DFT results

r2SCAN+rVV10 gives a (001) slab of monoclinic Zr4GeTe5 in #12 a workfunction of 4.98 eV.
r²SCAN gives a (110) slab of tetragonal SnZnK2Te4 in #121 an E_surf of 0.20 J m⁻².
r2SCAN+rVV10 predicts that a (0001) slab of trigonal Sn2Cu2Ca3P4 in #164 has a valence band maximum below the vacuum level of 3.75 eV.
PBEsol gives rhombohedral NbHf4C5 in #166 a ρ of 12.04 g cm⁻³, a decomposition energy ΔE_d (compound minus competing phases) of 7 meV/atom and a DOS at the Fermi level of 0.25 per eV per atom.
r²SCAN gives orthorhombic InZn2CuS4 in #31 a r2SCAN-calculated ε_inf of 6.46.
r²SCAN predicts that monoclinic SnZr2HfO8 in #3 has a net magnetization of 0.00 μB per atom.
HSE06 gives monoclinic PdLaNaO3 in #12 a calculated E_g of 2.16 eV.
r²SCAN gives orthorhombic Ti2NdLiO6 in #26 a ρ of 5.07 g cm⁻³ and a decomposition energy ΔE_d (compound minus competing phases) of 13 meV/atom.
r²SCAN gives monoclinic AuCoTe4 in #10 (remark: the magnetic order is undecided) a maximum atomic magnetic moment μ_max of 0.19 μ_B, a net magnetization of 0.01 T, a magnitude of the spin polarisation of the Fermi-level density of states of 43 % and a min(E_non-FM) − E_FM of 1 meV per magnetic atom.
r2SCAN+U, scaled to measurement gives rhombohedral magnesium carbodiimide in #166 a Mn²⁺ emission energy (r2SCAN+U) of 1.74 eV.
r²SCAN predicts that a (101) slab of monoclinic La4Ca3O9 in #9 (remark: may be polar) has an E_surf of 1.04 J m⁻².
r²SCAN predicts that hexagonal GaOsCr4C2 in #187 has a net magnetization of 0.00 μB per atom.